SiF3(NHBH2) + H3PO4 reaction leading to BH2(NH2) + SiF3(OP(O)(OH)2) in an aqueous medium, 1 M in pure H2O, no dissociation, no explicit solvent waters / ωB97M-V/SMD//B3LYP-D4 (remark: checked against only a few measurements) / reaction Gibbs energy ΔrG at 25 °C -30.7 kJ mol⁻¹ / ΔrE (electronic) -35.7 kJ mol⁻¹
amorphous In-Zn-O with In:Zn = 5:1, O atom (bonded to 3 In; 2.83 Å from the defect) at interstitial H (charge -1; as a hydroxyl; nearest metals Zn at 2.5 Å, Zn at 2.7 Å, In at 2.8 Å, In at 2.8 Å and In at 2.9 Å) / DFT-r2SCAN (remark: not checked against measurements; a learned potential made the glass; it may ionize in a larger cell; metals trap two of the electrons, and in HSE06 such forms are almost never as stable as charge +1; without the cell's charged background, about 0.2 eV higher per unit of positive charge; with the core hole its sign may differ) / O 1s XPS binding energy shift (initial-state approximation) referenced to the mean of all O sites in the defect-free film 0.20 eV / change in the atom's initial-state O 1s binding energy on introducing the defect -0.08 eV
HBr adsorbed on an amorphous Si3N4 surface carrying 4.3 F and 4.3 NH per nm², coverage 0.86 × 10¹⁴ cm⁻², molecular state / rev-vdW-DF2//r2SCAN+rVV10 (remark: not checked against measurements; one small patch, and a learned potential made the glass; the surface is metastable, as it has a lower form; at best metastable, as a reacted form is lower in r2SCAN+rVV10) / Ead (negative values indicate attraction to the surface) -0.37 eV
TiC in Fm-3m, F trapped at a vacancy of C, F next to 6 Ti / r2SCAN+rVV10 on rescaled r2SCAN geometries (remark: not checked against measurements) / ZPE-uncorrected E_bind(F_i–vacancy) with attraction taken as positive 3.86 eV / trapping energy of interstitial fluorine at the vacancy (positive if trapping is favourable, including r2SCAN zero-point energy) 3.86 eV
AlHCp adsorbed on Al-terminated NiAl(100) / rev-vdW-DF2 (remark: an adsorbate's ring lies on the surface, and has nearly left its metal) / shortest aluminum-aluminum bond from adsorbate to surface 2.51 Å / nearest surface Al distance from adsorbate C 2.04 Å / nearest surface Al distance from adsorbate H 1.73 Å / longest intra-adsorbate C-C bond length 1.57 Å / length of the Al–C bond in the adsorbed state 1.99 Å / length of the Al–H bond in the adsorbed state 1.78 Å
Si vacancy near the SiO2/relaxed Si0.25Ge0.75(001) interface, site in the amorphous SiO2 film, 0.2 Å off interface 1, bonds to 2 oxygen and 2 silicon / DFT-HSE06 (remark: one site in one model; the defect moves or rebonds away from this site; includes a wider rearrangement of the stack; not converged with the cell's size; this method missed its lab check; includes rebonding) / 1D configuration coordinate offset ΔQ, charge states 0/-2 23.2 amu^½ Å
the aqueous equilibrium [Fe(H2O)6]³⁺ + C7H4O3²⁻ ⇌ [Fe(C7H4O3)(H2O)4]⁺ + 2 H2O, ligand, in any protonation state: salicylate / LC-ωPBE-D3(BJ)/SMD//B3LYP-D4 with no outer waters (remark: the same calculation in ωB97M-V/SMD missed its lab check; the method's mean absolute error on like measurements is 10.4 log units) / decadic logarithm of the complexation constant at 25 °C 39.7
AlBr adsorbed on Al-terminated D023-ZrAl3(110) / rev-vdW-DF2 (remark: some starts fell apart, so it may be short-lived) / ΔE_ZPE,ads 0.04 eV / sum of net atomic Bader charges over the adsorbate -0.21 e / adsorbate-induced work function change, one adsorbate per 1.47 nm² 0.31 eV / highest adsorbate normal-mode frequency (harmonic approximation) 416 cm-1
Si(100)-2×1 surface with one OH and one H per dimer and all OH groups aligned on one side of the row, reaction O-H* + O-SiH3* → (O)2SiH2* + H2 (later ligand exchange; following O-H* + SiH3(NiPr2) → O-SiH3* + HNiPr2; the grafted Si is bonded to one O of the surface), slab area 1.18 nm² per cell / HSE06-D3(BJ)//r2SCAN+rVV10 (remark: not checked against measurements; may be largely strain) / reaction energy to the separated products -0.48 eV / reaction energy with the products still adsorbed -0.54 eV / desorption energy of the gaseous byproduct 0.06 eV
an antiparallel bilayer of CdI2-type ZnCl2 on PtS2 in AbC AcB stacking, sites lettered from the bottom, anions in capitals, strained to a common lattice / HSE06-D3(BJ) on r2SCAN+rVV10 geometries (remark: not checked against measurements) / potential step (top vacuum minus bottom vacuum) 148.8 mV
H-passivated Ge(001)-(2×1), reaction AsH3(g) + H* → AsH2* + H2(g) (exchange with a surface group; the two bonds swap partners) at a surface Sn atom next to Ge, periodic surface cell, 2.56 nm² / transition-state theory on HSE06-D3(BJ)//r2SCAN+rVV10 (remark: not checked against measurements) / log10(rate/s⁻¹) per free site from the gas at 1 Torr, 300 °C -8.5 / log10(rate/s⁻¹) per free site from the gas at 1 Torr, 400 °C -6.8 / log10(rate/s⁻¹) per free site from the gas at 1 Torr, 500 °C -5.5 / log10[k(300 °C)/s⁻¹], starting from the adsorbed state -1.2 / log10[k(400 °C)/s⁻¹], starting from the adsorbed state 0.8 / log10[k(500 °C)/s⁻¹], starting from the adsorbed state 2.3
bond-breaking step MoF5* → MoF4* + fluorine adatom on molybdenum (110) with a preadsorbed CO density of 10.7 nm⁻², cell cross-section 1.12 nm^2 / r2SCAN+rVV10//rev-vdW-DF2 (remark: the same calculation in rev-vdW-DF2 missed its lab check on clean surfaces' barriers) / Ea from the adsorbed reactant 0.40 eV
bare tetragonal SrTiO3(001), SrO-ended, ordered monolayer of the carboxylic acid C9H18O2 (R-COOH → RCOO* + H*, R = octyl, H* on a surface anion), coverage 4.95 molecules nm⁻², 3 per surface cell / rev-vdW-DF2 (remark: this kind of calculation missed its lab check) / monolayer height, measured from the uncoated surface's highest atom to the molecules' highest atom with H omitted 11.3 Å
amorphous In-Ga-O with In:Ga = 2:1, In atom (bonded to 6 O; 2.69 Å from the defect) at two interstitial H from a split H2 (charge 0; as one H on metal and a hydroxyl; the metals nearest to either H are In at 1.7 Å, Ga at 2.5 Å, In at 2.7 Å, In at 2.8 Å and In at 3.0 Å) / DFT-r2SCAN (remark: such values missed their lab check, which had only other elements; a learned potential made the glass) / ¹¹⁵In NMR quadrupolar coupling parameter C_Q 159 MHz / quadrupolar asymmetry parameter ηQ 0.58
m-zirconium(IV) oxide, (F_O + Nb_Zr) complex, charge 0, spin 1, on the O site with 3 Zr at a mean 2.09 Å, about C1 symmetry, nucleus: Zr with 7 O at 2.06 to 2.27 Å, 3.38 Å from the atom with the most spin / DFT-HSE06 (remark: not checked against measurements) / ⁹¹Zr nuclear quadrupole coupling constant (NQCC) -22.5 MHz / electric field gradient asymmetry parameter 0.36
bare (100) face of MgO, C atom (bonded to 3 H and N; one of 4 alike) of intact adsorbed Hf(NEtMe)4, surface coverage 0.71 nm⁻² / PBEsol ΔSCF on r2SCAN+rVV10 geometries (remark: its lab check passed, but had no case like this) / C 1s core-level binding energy (CLBE, from the surface's pre-adsorption vacuum level, aligned to one measured peak) 289.87 eV